Task: estimate the r²SCAN+U+rVV10 result for inverse trirutile Cr$_2$O$_6$Te.
Answer: formation energy -1.92 eV/atom

Task: estimate the HSE06 without dispersion (on r²SCAN+rVV10's structures) result for CaO$_3$Sn$_2$ in Pnma, no. 62 (scheme: MBD-FI, parts: layers).
Answer: exfoliation energy in HSE06 without a dispersion term 4.9 meV/Å²

Task: estimate the r2SCAN meta-GGA result for the (11-20) surface of Ca9Si5 in P63/m.
Answer: adsorption energy of whole CH4 in r2SCAN -0.16 eV

Q: What does r²SCAN+rVV10 give for Pb$_3$S$_4$Sr in R$\bar{3}$m, no. 166?
A: The density is 6.54 g/cm³, the energy above competing phases is 14 meV/atom and the cohesive energy is 4.06 eV/atom.

Q: What does r²SCANh give for HfMgN$_2$ in I4$_1$/amd, no. 141?
A: The calculated band gap is 1.81 eV.

Task: estimate the DFT (PBEsol) result for AlCuFe in P4/nmm, no. 129 (compare: mixture).
Answer: volume in PBEsol 11.93 Å³ per atom, formation energy in PBEsol -0.213 eV per atom and largest moment on an atom in PBEsol 1.92 μB

Task: estimate the the study of adsorption in HSE06 (starting from r²SCAN's structures) result for the (0001) Al$_2$Co$_2$Si surface in P$\bar{3}$m1, no. 164.
Answer: adsorption energy of O by HSE06 -1.033 eV

Q: What does r2SCAN meta-GGA give for the (001) surface of Nd2SiS in I41/amd?
A: The adsorption energy of whole CH4 in r2SCAN is -0.15 eV.

Q: What does r2SCAN meta-GGA give for Ta2Re3Mn in P63/mmc?
A: The volume is 15.7 Å³/atom.

Q: What does r2SCAN meta-GGA give for the (105) surface of Ca5Ni2Sb in I4/mcm (no spin)?
A: The surface energy is 0.73 J/m2.

Task: estimate the r²SCAN+rVV10 result for Ba$_2$Mg$_2$P$_3$ in C2/m, no. 12.
Answer: elongation of the equilibrium shape 1, flatness of the equilibrium shape 1.142, share of the equilibrium shape on its main form of face 28 %, mean surface energy of the equilibrium shape 0.74 J/m², formation energy of a 5 nm particle -0.990 eV per atom and sphericity of the equilibrium shape 0.90

Task: estimate the r2SCAN meta-GGA result for GdPdCd in P-62m.
Answer: density 9.48 g/cm³, energy above competing phases -8 meV/atom, cohesive energy 3.75 eV/atom and states at Fermi level 0.60 per eV per atom

Task: estimate the r2SCAN meta-GGA result for InK$_2$Pt in R3m, no. 160.
Answer: formation energy -0.29 eV/atom

Task: estimate the r2SCAN meta-GGA result for the (301) AlBa$_3$O$_5$ surface in I4/mcm, no. 140.
Answer: surface energy 0.73 J/m2

Task: estimate the HSE06 hybrid DFT result for Ba$_2$CI$_2$N$_2$ in C2/m, no. 12.
Answer: volume 30.5 Å³/atom

Q: What does r2SCAN meta-GGA give for Pd$_2$Si$_2$Th in I4/mmm, no. 139?
A: The volume is 17.9 Å³/atom.